DFT results

We ran r2SCAN+rVV10 on a single Au adatom on free-standing pristine monolayer 1H-WSe2 under 4% biaxial tensile strain (at the transition state for passing through) and found that its structural deformation energy of the sheet is 4.50 eV.
We ran r2SCAN+rVV10 on one Mg atom on free-standing monolayer 1H-MoSe2 with two neighbouring empty Se columns (at the transition state for passing through) and found that its structural deformation energy of the sheet is 0.91 eV.
When one Al atom on suspended single-layer 1H-NbS2 with two vertically aligned S vacancies, one per face (at the transition state for passing through) is calculated with rev-vdW-DF2, the structural deformation energy of the sheet is 2.19 eV.
We ran r2SCAN+rVV10 on Rh adatom on a free-standing 1T-HfS2 monolayer containing a single top-layer S vacancy (at the transition state for passing through) and found that its structural deformation energy of the sheet is 0.74 eV.
When a single Mo atom on free-standing 1L 1H-MoS2 with one S vacancy in the upper face at ε = +2% (biaxial tension) (at the transition state for passing through) is calculated with r2SCAN+rVV10 (remark: the top is a crossing of two electronic states), the structural deformation energy of the sheet is 2.99 eV.
We ran r2SCAN+rVV10 on single Ir atom on free-standing pristine h-BN monolayer (at the transition state for passing through) and found that its structural deformation energy of the sheet is 13.68 eV.
When isolated Nb atom on substrate-free 1H-MoSe2 single layer with two side-by-side through-thickness Se divacancies (at the transition state for passing through) is calculated with r2SCAN+rVV10, the structural deformation energy of the sheet is 1.73 eV.
We ran r2SCAN+rVV10 on one Ir atom on free-standing pristine monolayer 1H-WSe2, at 4% biaxial tension (at the transition state for passing through) and found that its structural deformation energy of the sheet is 0.90 eV.
When single Ta atom on freestanding 1T-TiS2 monolayer with two S vacancies at nearest sites on opposite faces (at the transition state for passing through) is calculated with r2SCAN+rVV10, the structural deformation energy of the sheet is 2.06 eV.
When single In atom on free-standing pristine h-BN monolayer (at the transition state for passing through) is calculated with r2SCAN+rVV10, the structural deformation energy of the sheet is 13.32 eV.
When one Li atom adsorbed on 4% biaxially tensile-strained free-standing pristine monolayer h-BN (at the transition state for passing through) is calculated with r2SCAN+rVV10, the structural deformation energy of the sheet is 4.04 eV.
When single Cr atom on freestanding 1H-MoTe2 monolayer with one Te vacancy in the top Te layer (at the transition state for passing through) is calculated with r2SCAN+rVV10, the structural deformation energy of the sheet is 2.11 eV.
We ran r2SCAN+rVV10 on one Pt atom on free-standing monolayer 1H-MoS2 with one S vacancy in the upper face, at 6% biaxial tension (at the transition state for passing through) and found that its structural deformation energy of the sheet is 2.07 eV.
We ran r2SCAN+rVV10 on single Ru adatom on a free-standing pristine hexagonal SiO2 bilayer (at the transition state for passing through) and found that its structural deformation energy of the sheet is 1.51 eV.
When one rhodium atom on an unsupported 1H-MoS2 monolayer with two neighbouring sulfur vacancies on the upper side (at the transition state for passing through) is calculated with r2SCAN+rVV10, the structural deformation energy of the sheet is 3.90 eV.
When free-standing monolayer 1H-MoS2 at 4% biaxial tension with two S vacancies, one in each face and as close as possible, plus one adsorbed Ti atom (at the transition state for passing through) is calculated with r2SCAN+rVV10, the structural deformation energy of the sheet is 2.14 eV.
When one Ag atom on free-standing pristine monolayer h-BN, at 6% biaxial tension (at the transition state for passing through) is calculated with r2SCAN+rVV10, the structural deformation energy of the sheet is 8.69 eV.
We ran r2SCAN+rVV10 on a lone Ag atom on free-standing trigonal-prismatic (1H) monolayer MoS2 with two O replacing the stacked S pair of one column (at the transition state for passing through) and found that its structural deformation energy of the sheet is 7.33 eV.
We ran r2SCAN+rVV10 on single Au atom on freestanding monolayer h-BN with a divacancy (at the transition state for passing through) and found that its structural deformation energy of the sheet is 1.28 eV.
When single K atom on freestanding monolayer h-BN with a divacancy (at the transition state for passing through) is calculated with r2SCAN+rVV10, the structural deformation energy of the sheet is 2.07 eV.
When single Cs atom on freestanding monolayer 1H-MoS2 with one Mo and three adjacent S atoms removed from the upper face (at the transition state for passing through) is calculated with r2SCAN+rVV10, the structural deformation energy of the sheet is 3.23 eV.
We ran r2SCAN+rVV10 on single K atom on freestanding InSe monolayer with one Se vacancy in the top Se layer (at the transition state for passing through) and found that its structural deformation energy of the sheet is 3.38 eV.
When one Zr atom on suspended single-layer 1H-TaS2 with two vertically aligned S vacancies, one per face (at the transition state for passing through) is calculated with rev-vdW-DF2, the structural deformation energy of the sheet is 3.23 eV.
We ran rev-vdW-DF2 on one Au atom on substrate-free monolayer 1H-TaS2 with an isolated O_S point defect in the top S sublayer (at the transition state for passing through) and found that its structural deformation energy of the sheet is 5.12 eV.